First-principles data

formula  space group  system  theory  remark  SHR in charge state +1, from the geometry of charge state 0
α-quartz SiO2  P3_221, #154  F_{i}, spin-polarized, total moment 0 μB at charge state +1 and 1 μB at charge state 0, not the lowest-energy structure but a metastable one at charge state +1  DD-r2SCAN  the same atoms are lower as another defect; one vibration describes it poorly; from an extrapolated curve; such values missed their lab check  93